formula	space group	system	theory	mean density of states in a window of roughly ±0.4 eV centred on EF [states/eV per atom]
WTi2SnS8	C2/m, No. 12	neutral W_i, 36-site supercell	HSE	0.216
Ti2TaAlC2	P-3m1, No. 164	-	r²SCAN	0.319